Crystal & Case & Functional & Remark & Result \\
\hline
Ag_Si in IrSi(011) (Si-terminated, top-plane site) & lattice constants ordered b < a < c & r2SCAN+rVV10 on rescaled rev-vdW-DF2 geometries & the same calculation in rev-vdW-DF2 missed its lab check on pure metals & E$_{sub}$ (Ag replacing Si, solid Ag and Si as references) 2.07 eV \\
germanium substituting for a single silicon atom 3.1 Å beneath the nickel-terminated (100) surface of delta-Ni$_2$Si & lattice constants ordered b < a < c & r2SCAN+rVV10 on rescaled rev-vdW-DF2 geometries & the same calculation in rev-vdW-DF2 missed its lab check on pure metals; the clean slab may be magnetic & E$_{sub}$ (Ge replacing Si, solid Ge and Si as references) 0.80 eV \\
S in place of one Ru atom 0.2 Å below the Ru/Si-terminated CsCl-type RuSi(110) surface & S relaxes off the site & BEEF-vdW on rescaled rev-vdW-DF2 geometries & the same calculation in rev-vdW-DF2 missed its lab check on pure metals & substitution energy of S for Ru (S referenced to gas-phase H$_2$S minus H$_2$, Ru to solid Ru) 0.50 eV; E$_{segr}$ from a like site at 4.2 Å depth to this site (negative if exothermic) -3.89 eV \\
P in place of one Pt atom 2.3 Å below the Pt(111) surface & P relaxes off the site & RPBE on rescaled rev-vdW-DF2 geometries & the same calculation in rev-vdW-DF2 missed its lab check on pure metals & ΔE$_{sub}$ (P from PH$_3$(g) − 3/2 H$_2$(g), Pt to Pt(s)) -0.95 eV; E$_{segr}$ from a like site at 4.6 Å depth to this site (negative if exothermic) -0.91 eV \\
Al in place of one Rh atom 0.2 Å below the Al/Rh-terminated RhAl(110) surface & - & RPBE on rescaled rev-vdW-DF2 geometries & the same calculation in rev-vdW-DF2 missed its lab check on pure metals & E$_{sub}$ (Al replacing Rh, solid Al and Rh as references) 1.10 eV \\
Cl in place of one Ni atom 3.3 Å below the Ni/Si-terminated NiSi(010) surface & axes b < a < c & BEEF-vdW on rescaled rev-vdW-DF2 geometries & the same calculation in rev-vdW-DF2 missed its lab check on pure metals; metastable, as a structure with a displaced host atom lies lower & formation energy of substitutional Cl on the Ni site, with μ_Cl from gas-phase HCl − ½ H$_2$ and μ_Ni from ferromagnetic bulk Ni 5.11 eV; E$_{segr}$ from a like site at 5.0 Å depth to this site (negative if exothermic) -0.28 eV \\
Al_Sc in ScSi(010) (Sc-terminated, top-plane site) & axes c < a < b & rev-vdW-DF2 & this method missed its lab check on pure metals & E$_{sub}$ (Al replacing Sc, solid Al and Sc as references) 1.91 eV \\
Ta in place of one Rh atom in the top plane of the Rh(111) surface & - & BEEF-vdW on rescaled rev-vdW-DF2 geometries & the same calculation in rev-vdW-DF2 missed its lab check on pure metals & E$_{sub}$ (Ta replacing Rh, solid Ta and Rh as references) -1.65 eV; E$_{segr}$ from a like site at 4.3 Å depth to this site (negative if exothermic) 0.43 eV \\